Calculated properties

crystal  symmetry  theory  degree of spin polarisation of a current flowing in the best direction [%]  largest altermagnetic band splitting [eV]  average altermagnetic spin splitting [eV]  energy of the lowest non-altermagnetic order relative to the lowest altermagnetic order [meV per magnetic atom]
BaF$_7$FeZn  P2$_1$/c  r²SCAN+U  0.00  0.00  0.000  -0.6